Sn<sub>2</sub>PtS<sub>6</sub> in P-3m1, trigonal, nitrogen at the sulfur position (site 1 of 3), 1 in 24
functional: r²SCAN
remark: doubtful
net spin magnetisation per cell: 1 μB

(11-20) MoRu surface in P-6m2, hexagonal, 6.9 Å film
functional: BLYP
remark: doubtful: it includes the strain energy of another functional's geometry
γ<sub>surf</sub>: 2.0 J/m^2

MgZn2O3 in Pmm2, neutral O vacancy (site 4 of 4), 24-atom cell, from the pure elements
functional: MACE-MPA-0 (machine-learned potential)
defect formation enthalpy ΔH<sub>f</sub>: 5.3 eV

WS<sub>2</sub>, neutral sulfur vacancy in a sheet, 36-atom cell
functional: GGA-PBE
ionization energy: 5.8 eV

B2 NiMn in Pm-3m
functional: BLYP
remark: doubtful: it includes the strain energy of another functional's geometry
formation enthalpy: 0.0 eV atom⁻¹

(010) Al<sub>3</sub>P<sub>2</sub>As surface in Imm2, orthorhombic, 5.9 Å film
functional: WC
ionization energy: 5.4 eV

ScGaAl<sub>2</sub>P<sub>4</sub> in Pm, monoclinic
functional: GGA-PBEsol
volume per atom: 22 Å3/atom

Pt2AuAg in C2/m
functional: GGA-PBEsol
lowest zone-center optical phonon frequency (negative if imaginary): 70.37 cm⁻¹

GeBiSbTe4 in R3m, sheet, 1 layer
functional: r²SCAN
remark: doubtful
ionization energy: 5.3 eV

V2RuCoGe2 (100) in Pmn21, 5.7 Å slab
functional: GGA-PBEsol
γ<sub>surf</sub>: 2.1 J/m^2

rock salt PbSe in Fm-3m, cubic
functional: TPSS
calculated E<sub>g</sub>: 0.4 eV
measured: band gap 0.27 eV (halite)

Au, thin film exposing the (111) face, about 12 Å thick, with Pd for the outermost Au
functional: GGA-PBEsol
remark: doubtful
mean distance to the closest neighbouring atom: 2.794 Å
distance between the outermost atomic planes: 9.120 Å

PtCuAl<sub>4</sub> in I422, tetragonal, ruthenium at the platinum position, 1 in 4
functional: PET-OMat-S (machine-learned potential)
energy of substitution: 0.8 eV

Li<sub>2</sub>GeWO<sub>6</sub> in R-3, rhombohedral
functional: revPBE
electron band mass: 0.83 m₀

spinel Cu<sub>2</sub>GeO<sub>4</sub> in I4<sub>1</sub>/amd, tetragonal
functional: GGA-PBEsol
volume per atom: 11 Å3/atom

Ti4Ge3Si5 in C2, neutral Ti-on-Ge antisite (site 3 of 3), 36-atom cell, from the pure elements
functional: GGA-PBEsol
defect formation enthalpy ΔH<sub>f</sub>: 0.6 eV

(11-20) Ga<sub>2</sub>S<sub>3</sub> surface in R-3, rhombohedral, 9.3 Å film
functional: GGA-PBE
remark: doubtful: the cells may differ in a second way, such as a distortion that only some of them made, so their differences needn't come from the stated change
γ<sub>surf</sub>: -0.1 J/m^2

(110) ordered Ta<sub>0.5</sub>Nb<sub>0.5</sub>Ru surface in P4/mmm, tetragonal, 10.7 Å film
functional: r2SCAN+rVV10
remark: doubtful
mean density of states in a window of roughly ±0.2 eV centred on E<sub>F</sub>: 0.901 states/eV per atom

ScRuP in P-62m, hexagonal, neutral antisite phosphorus on the ruthenium sublattice, 27-atom cell, from the pure elements
functional: GGA-PBE
remark: doubtful: it includes the strain energy of another functional's geometry
defect formation enthalpy ΔH<sub>f</sub>: 1.5 eV

PdSe in P6<sub>3</sub>/mmc, hexagonal
functional: r²SCAN
formation enthalpy: -0.3 eV atom⁻¹

(100) WCoSi surface in Pnma, orthorhombic, 9.0 Å film
functional: GGA-PBEsol
WF: 4.9 eV

(010) Ga<sub>3</sub>PAs<sub>2</sub> surface in Imm2, orthorhombic, 5.9 Å film
functional: PBE+D3
electron affinity: 4.7 eV

(010) ordered TaAs<sub>0.5</sub>P<sub>0.5</sub> surface in Imm2, orthorhombic, 3.4 Å film
functional: GGA-PBEsol
electron affinity: 4.8 eV

HfFe2 in Fd-3m, Zr substituting for Hf, 1 in 8
functional: SevenNet-l3i5 (machine-learned potential)
energy of substitution: 0.2 eV